Simulation summary

W on Si's site in NiSi2 in Fm-3m was studied in DFT (r2SCAN) (remark: not checked against measurements; the real crystal may never be dilute in its defects; only metastable, as the same atoms are lower as a pair), where its formation energy relative to that of W's most stable site (extreme Ni-rich limit, where a native defect costs no energy) equals 0.95 eV.